Simulation summary

Crystal  Symmetry  Functional  Result  experimental value
LuYN2  #166  DFT-r2SCAN  magnetization M 0.00 Bohr magnetons per atom  -
KF  Pm-3m  DFT-HSE06  calculated direct band gap 8.62 eV; volumetric mass density 2.88 g cm⁻³; energy above the convex hull of competing phases 96 meV per atom  KF (Fm-3m): band gap 11.0 eV; KF (NaCl type, Fm-3m): density 2.48 g/cm³ (293 K)
Cs3Fe2Cl7F2  #8  r2SCAN+U+rVV10  maximum magnetic moment on an individual atom 3.96 μB; net magnetization 0.00 T; energy gain of the FM state over the most stable alternative spin configuration -15 meV per magnetic atom  -
BaNi2Ge2  #12  r2SCAN+rVV10  volumetric mass density 6.59 g cm⁻³; energy above the convex hull of competing phases 6 meV per atom; E_coh 4.56 eV atom⁻¹; density of states at the Fermi level 0.36 per eV per atom  -
Rh2TiAl  #225  the RPA on formation and cohesion (on PBE's orbitals)  formation energy in the random phase approximation -1.00 eV atom⁻¹; E_coh (RPA) 5.65 eV atom⁻¹  -
CaZnSbF  #129  DFT-r2SCAN  mean atomic volume 19.9 Å³ per atom  -
LaPt2Si  #38  DFT-r2SCAN  mean atomic volume 20.0 Å³ per atom  -
BaCd2Ge2  #139  DFT-r2SCAN  magnetization M 0.00 Bohr magnetons per atom  -